r2SCAN meta-GGA predicts that Ba2RhH4 (I4/mmm, no. 139) has a density of 5.05 g/cm^3, an energy relative to the most stable decomposition products of -14 meV/atom, an atomisation energy per atom of 3.32 eV/atom and a total density of states (TDOS) at EF of 0.32 per eV per atom.
r2SCAN meta-GGA gives Lu2O2(CO3) (Cmcm, no. 63) a calculated Eg of 5.0 eV.
DFT (PBEsol) gives MgAgZn (Imma) (wavelength: 350, thickness: 10) a smallest eigenvalue of the plasma frequency tensor of 5.91 eV, a middle principal plasma frequency normalised by the highest of 0.94, a spectral reflectance at 350 nm of 74 %, a −Re(ε)/Im(ε) at a wavelength of 350 nm of 1.64, a lightness in CIE L*a*b* colour space of 87 and a CIELAB a* of 3.
r2SCAN meta-GGA gives CuBO2 delafossite a density of 5.88 g/cm^3, an energy relative to the most stable decomposition products of 710 meV/atom and an atomisation energy per atom of 5.06 eV/atom.